Simulation summary

Calculations on Sr3Ga2As4 (C2/c) with HSE06 with spin-orbit coupling where it matters, averaged at 300 K, over all directions yield a HSE06 mean hole effective mass m$_{h}$* of 0.31 m_e.